{"compound": "BaPt", "space_group": "P63/mmc", "system": "r2SCAN structure", "method": "GGA-PBEsol", "ballistic conductance per unit area across the (0001) plane [×10¹⁵ S/m²]": 0.123, "ballistic conductance per unit area across the (101̄0) plane [×10¹⁵ S/m²]": 0.135, "ballistic conductance per unit area across the (112̄0) plane [×10¹⁵ S/m²]": 0.135, "ballistic conductance per unit area across the (101̄1) plane [×10¹⁵ S/m²]": 0.141}
{"compound": "an isolated pair of neutral Mn and Kr atoms", "system": "lowest electronic state found, positive if the Kr end is positive", "method": "scalar-relativistic r2SCAN", "μ at 0.25 Å separation [D]": 0.07, "μ at 0.3 Å separation [D]": 1.22, "μ at 0.35 Å separation [D]": 0.55, "μ at 0.4 Å separation [D]": 2.56, "μ at 0.45 Å separation [D]": 3.39, "μ at 0.5 Å separation [D]": 2.04}
{"compound": "thermal ALD of Ru on Ru(0001) from Ru(C6H6)(chd), then O3, then H2", "system": "doses: 10 Pa for 2 s then 100 Pa for 10 s then 100 Pa for 10 s, with 5 s purges, chd: 1,3-cyclohexadiene", "method": "a mean-field microkinetic model on r2SCAN+rVV10//rev-vdW-DF2 (worse than guessing on published processes)", "remark": "this model missed its lab check; depends on steps whose barriers are unknown; the model has no sink for the precursor's carbon, so any that stays limits growth; no sign that the precursor is stable; near this end, growth that counts as self-limited may still rise with the dose", "high-temperature end of the ALD window for a scan from 50 to 400 °C [°C]": 400}
{"compound": "CH₃CH₂CH₂C adsorbed on the Si-terminated CoSi₂(111) surface", "method": "rev-vdW-DF2", "remark": "this method missed its lab check", "formation energy relative to CH₄(g) and H₂(g) [eV]": 3.49}
{"compound": "[MoO₃(H₃SiO₄)]⁻ anion in water", "system": "tetrahedral, singlet, ligand bound by 1 O, protonated at O ×3; ligand, in any protonation state: silicate", "method": "ωB97M-V/SMD//B3LYP-D4 with 12 explicit outer waters", "net IAO charge on the outer-sphere waters [e]": -0.13}
{"compound": "bare TiN(100)", "system": "surface Ti atom (bonded to 5 N, and to O of the adsorbate; 0.1 Å below the adsorbate-free surface's top heavy atom) beside intact adsorbed EtCOOH, coverage 0.86 per nm²", "method": "PBEsol ΔSCF on r2SCAN+rVV10 geometries", "remark": "its lab check passed, but had no case like this; its calibration, in a metal, may not carry over; at best metastable, as a reacted form is lower", "binding energy of the Ti 2p3/2 photoemission line (zero at the Fermi level, calibrated using one measured line) [eV]": 454.91}
{"compound": "indium zinc oxide (amorphous, 1 In per 3 Zn)", "system": "O atom (bonded to 1 In and 3 Zn; 3.69 Å from the defect) at interstitial H (charge -1; as H on metal; nearest metals Zn at 1.7 Å, Zn at 1.8 Å, Zn at 2.5 Å, Zn at 2.6 Å and Zn at 3.0 Å)", "method": "r²SCAN", "remark": "not checked against measurements; a learned potential made the glass; usually not the lowest form at this charge; includes a lasting rearrangement of the glass; without the cell's charged background, about 0.2 eV higher per unit of positive charge; with the core hole its sign may differ", "O 1s binding energy shift without final-state effects, relative to the O average in the defect-free film [eV]": -0.14, "O 1s binding energy shift without final-state effects, relative to the same atom in the absence of the defect [eV]": 0.08}
{"compound": "an isolated pair of neutral Ti and Br atoms", "system": "lowest electronic state found, spin-unrestricted", "method": "scalar-relativistic CCSD(T)", "remark": "unlike r2SCAN's", "net unpaired electron count at an internuclear distance of 1.2 Å": 3, "net unpaired electron count at an internuclear distance of 2 Å": 1}